## O at an interstitial site in a-Ga2O3, at a site where it rests at charge 0 as a peroxide ion, with O bonded to Ga at 1.93 Å, Ga at 1.95 Å, and O bonded to Ga at 1.93 Å
HSE06 hybrid DFT results
remark: a learned potential made the glass; not checked against measurements, and a related check on crystals missed; the RPA puts such levels lower in energy; one site in one model; includes a lasting rearrangement of the glass
trap depth Ec − Et (0/2−): 1.61 eV

## (10-10) face of AlN with all outermost Al singly NH2-terminated and all outermost N singly H-terminated, reaction N-H* + Ti(NMe2)4 → N-Ti(NMe2)3* + HNMe2 (first ligand exchange), 0.93 nm² cell
rev-vdW-DF2//r2SCAN+rVV10 results
remark: not checked against measurements
ΔE_ads of the pre-reaction complex (negative when bound): -0.76 eV
E(separated products) − E(separated reactants) at the best site found: -0.32 eV

## pristine Si(100) in the p(2×2) buckled-dimer reconstruction after an uptake of 5.1 HBr nm⁻², recoil ejection of SiH2 from the surface, kick along the outward normal to the group SiH2 as a whole, which has 2 Si-Si bonds to the surface and whose Si lies 2.05 Å below the highest atom, 1.18 nm² cell at 0 K
HSE06 on r2SCAN geometries results
remark: the same calculation in r2SCAN missed its lab check on differences between elements' cohesive energies
unrelaxed binding energy of SiH2 (cost of removal as a neutral unit, all atoms fixed): 5.10 eV

## non-polar orthorhombic (Pbcn) HfO2 with Y on 6.25% of the cation sites and W on 3.12% of the cation sites, stress-free, one quasi-random Hf29Y2WO64 cell
r2SCAN meta-GGA results
remark: not checked against measurements
energy above the polar orthorhombic phase (Pca2_1): 18.3 meV per formula unit

## a-InGaZnO (In:Ga:Zn = 3:1:1), Zn atom (with a share of the trapped electrons; neighbours O at 1.98 and 1.99 Å; nearest metal In at 2.55 Å; 5.41 Å from the defect) at interstitial H (charge -1; as a hydroxyl; nearest metals Ga at 2.5 Å, In at 2.7 Å, Ga at 2.7 Å, In at 2.9 Å and Ga at 3.1 Å)
r2SCAN ΔSCF results
remark: not checked against measurements; a learned potential made the glass; it may ionize in a larger cell; metals trap two of the electrons, and in HSE06 such forms are almost never as stable as charge +1; includes a lasting rearrangement of the glass; without the cell's charged background, about 0.2 eV higher per unit of positive charge
ΔBE(Zn 2p) relative to the Zn mean in the defect-free film: 0.27 eV

## clean (111) surface of aluminum, Si atom (bonded to 4 O) of intact adsorbed Si(OEt)4, coverage 0.91 per nm²
PBEsol ΔSCF on r2SCAN+rVV10 geometries results
remark: its lab check passed, but had no case like this; the hole is probably overscreened in this small cell
Si 2p3/2 BE (vs. EF, one-point calibration to experiment): 103.50 eV

## single sodium adatom on a bare TiN(100) surface
r2SCAN+rVV10 results
remark: this method missed its lab check on barriers; the program warned about an electronic state
minimum activation energy for surface diffusion by hopping: 0.134 eV

## (2×1) Si0.5Ge0.5(100) with one fluorine atom chemisorbed on each atom of the surface dimers, etch step (*Ge)(*GeF)(*Si)SiF + F2(g) → (*GeF)(*Si)SiF2 + *GeF (F2 breaking the Si-Ge back bond), at the Si that starts bonded to F at 1.59, Si at 2.35, Ge at 2.39 and Ge at 2.47 Å, whose 2.39 Å bond breaks, 1.22 nm² cell
r2SCAN+rVV10 results
remark: its k-points omit Γ, so the gap may be too wide; one random arrangement of the alloy
vacuum-aligned HOMO level of the starting slab: -7.05 eV
E_LUMO − E_vac of the slab before reaction: -5.64 eV
E_HOMO − E_vac of the slab (after the step, any gaseous product desorbed): -7.17 eV
vacuum-referenced energy of the slab's lowest unoccupied state after reaction and desorption of any volatile product: -5.53 eV

## vicinal Ir(211) surface covered by a layer of atomic O, 5.5 O atoms/nm²
BEEF-vdW on rescaled rev-vdW-DF2 geometries results
remark: the same calculation in rev-vdW-DF2 missed its lab check on pure metals
mean adsorption energy per O atom, O taken from gaseous H2O minus H2, negative if exothermic: 0.45 eV

## H3O⁺-assisted hydrolysis of AlCl2(H2O)–SbH2 (a cluster mimicking AlSb) at the Al–Sb bond in water, 3 further explicit waters, etchant at 1 mol/L, hydrolysis
ωB97M-V/SMD//B3LYP-D4 results
remark: this method missed its lab check; the metal has fewer neighbors than in many solids, so may react far more easily than its film; the metal may hold too few waters; ωB97M-V's barriers on metals are below measured ones
ΔG‡ component at 25 °C from the electronic energy in vacuum: -67.3 kJ mol⁻¹
contribution of implicit solvation to the free energy of activation at 25 °C: 46.9 kJ mol⁻¹
zero-point energy contribution to the Gibbs free energy of activation at 25 °C: 0.3 kJ mol⁻¹
thermal enthalpy correction to ΔG‡ (excluding ZPE) at 25 °C: -3.2 kJ mol⁻¹
entropy term (-TΔS) of the free energy barrier at 25 °C: 63.2 kJ mol⁻¹

## MoN in Pnma, F migration by the interstitial mechanism, at the highest saddle for diffusion in three dimensions, F next to 3 N and 4 Mo, host N displaced off the lattice sites
r2SCAN meta-GGA results
closest F-N contact: 1.91 Å
closest F-Mo contact: 1.98 Å
d(F–V_N) with the vacancy at the nearest ideal N site: 1.05 Å
F hop length: 3.27 Å

## amorphous SiO2 capacitor with TiN(001) electrodes and 1.7 excess O atoms per nm², Ti atom (bonded to 1 H at 1.74 Å and 6 N at 2.13 to 2.19 Å; bonded to the added H; 2.2 Å into the electrode from the electrode's outer plane) at interstitial H (3.2 Å into the electrode from the electrode's outer plane) in a stack
PBEsol ΔSCF on r2SCAN geometries results
remark: atoms' shifts narrowly missed their lab check; one small model of the interface
ΔEB(Ti 2p) relative to the same atom in the defect-free system: -0.02 eV
initial-state Ti 2p binding energy shift relative to the same atom in the defect-free structure: -0.03 eV
contribution of final-state screening to the titanium 2p XPS shift compared with the same atom without the defect: 0.01 eV

## a-InGaZnO (In:Ga:Zn = 5:1:6), Zn atom (bonded to 4 O at 1.91 to 2.12 Å), defect-free, quenched sample 7
r2SCAN meta-GGA results
remark: such values missed their lab check; a learned potential made the glass
C_Q(⁶⁷Zn): 42.2 MHz
quadrupolar asymmetry parameter ηQ: 0.74

## α-Al2O3 in R-3c, rhombohedral, vacancy-La pair (Vac_O–La_Al), charge -1, spin 1/2, about C1 symmetry, nucleus: Al with 5 O at 1.85 to 2.08 Å, 2.85 Å from the atom with the most spin
DD-PBE0 on HSE06 geometries results
²⁷Al quadrupolar coupling constant: -12.4 MHz
spin-up minus spin-down electron count in the atom's Voronoi cell: 0.089 electrons

## CuInP2S6-type CuLaP2Se6 monolayer, in a form that is antipolar, with alternate rows of cells reversed, on the polar form's lattice
r2SCAN meta-GGA results
remark: not checked against measurements
relative energy with respect to the polar structure: -166.00 meV per 10-atom cell

## HfO2 in Pca21, orthorhombic, Y-Ta pair (Y_Hf–Ta_Hf), in its lowest form at each charge
HSE06 hybrid DFT results
remark: the supercell may bias an open shell's anisotropy; not checked against measurements
strain derivative of the defect formation energy, dE_f/dε, for biaxial tension in the (001) plane, q = -1, EF at the VBM: -93 meV/%
dE_f/dε (uniaxial stress ∥ [100], tensile ε > 0, q = -1, EF = E_VBM): 5 meV/%